Simulation summary

| crystal | symmetry | case | theory | remark | result |
|---|---|---|---|---|---|
| WHf₃O₈ | P4̄m2 | - | PBEsol | - | DOS within ~0.4 eV of EF 0.309 states/eV per atom |
| CoFeSi₄ | R3̄m | substitutional gallium on the iron site, 1 in every 4 substituted | PBEsol | - | DOS within ~0.4 eV of EF 0.419 states/eV per atom |
| Al₂Mg | I4/mmm | neutral aluminum-site vacancy, 27-atom supercell | revTPSS | - | DOS within ~0.4 eV of EF 0.423 states/eV per atom |
| Al₄CuCo | P4/mmm | - | PW91 | - | DOS within ~0.4 eV of EF 0.525 states/eV per atom |
| Sn₂HfTe₃S₂Se | - | two-dimensional crystal | PBEsol | - | DOS within ~0.4 eV of EF 0.249 states/eV per atom |
| In2CO | P3m1 | neutral C vacancy, 36-atom cell | PBE | doubtful: the average over energy may be far from the value at the Fermi level itself, and can even change the other way | DOS within ~0.4 eV of EF 0.144 states/eV per atom |
| NiB | Cmcm | - | PBEsol | - | DOS within ~0.4 eV of EF 0.308 states/eV per atom |
| Au₂Pt₃Ag | C2 | - | r2SCAN+rVV10 | - | DOS within ~0.4 eV of EF 0.706 states/eV per atom |
| NiTi₃Si₄ | Pm | neutral titanium-site vacancy (8-fold site), 32-atom supercell | PBEsol | doubtful: the average over energy may be far from the value at the Fermi level itself, and can even change the other way | DOS within ~0.4 eV of EF 0.569 states/eV per atom |
| CoAl₂ | P3̄m1 | - | LDA | - | DOS within ~0.4 eV of EF 0.666 states/eV per atom; spin polarization near EF -7.32 %; maximum local spin moment 0.309 μ_B |
| Ni₆GeSi | P4/mmm | substitutional aluminum on the nickel site (next to 8 Ni and 4 Si), with 16.7% aluminum | PBE | - | DOS within ~0.4 eV of EF 0.650 states/eV per atom |
| Sn2Ge2S4Te3Se | - | sheet | PBEsol | doubtful | DOS within ~0.4 eV of EF 0.251 states/eV per atom |
| ReNbSi | P31m | - | LAK | - | DOS within ~0.4 eV of EF 0.528 states/eV per atom |
| Ta₃CN₂ | Pmm2 | neutral tantalum-site vacancy (site 3 of 4), 24-atom supercell | r2SCAN | - | DOS within ~0.4 eV of EF 0.300 states/eV per atom |
| Ru₆NbTaTi₄ | Amm2 | - | PW91 | doubtful | DOS within ~0.4 eV of EF 0.603 states/eV per atom |
| ZrGeSi | F222 | (110)-oriented surface, 4.4-Å-thick slab | PBEsol | - | DOS within ~0.4 eV of EF 0.628 states/eV per atom |
| Al₂La₂I | P6₃/mmc | - | r2SCAN+D3(BJ)-ATM | - | DOS within ~0.4 eV of EF 0.405 states/eV per atom |
| Si3C | P3m1 | - | r2SCAN | - | DOS within ~0.4 eV of EF 0.168 states/eV per atom |
| fcc Ir | Fm3̄m | - | PBEsol | doubtful: the average over energy may be far from the value at the Fermi level itself, and can even change the other way | DOS within ~0.4 eV of EF 0.862 states/eV per atom |
| Ti2HfCN2 | P3m1 | Zr substituting for Hf, 1 in 4 | PBE | - | DOS within ~0.4 eV of EF 0.362 states/eV per atom |
| HfTiCN | R3m | substitutional tantalum on the hafnium site, 1 in every 7 substituted | r2SCAN | - | DOS within ~0.4 eV of EF 0.288 states/eV per atom |
| AlInPSb | R3m | substitutional arsenic on the phosphorus site, 1 in every 7 substituted | PBEsol | - | DOS within ~0.4 eV of EF 0.099 states/eV per atom |
| Ti₂ZrHfSi₄ | P1̄ | substitutional germanium on the silicon site (next to 1 Hf, 2 Si, 4 Ti and 2 Zr), 1 in every 16 substituted | r2SCAN | - | DOS within ~0.4 eV of EF 0.337 states/eV per atom |
| NiPdPtFe | Pmmm | substitutional germanium on the nickel site, with 25% germanium | LAK | - | DOS within ~0.4 eV of EF 0.683 states/eV per atom; spin polarization near EF -65.15 %; net spin magnetisation per cell 18.83 μ_B; maximum local spin moment 3.532 μ_B |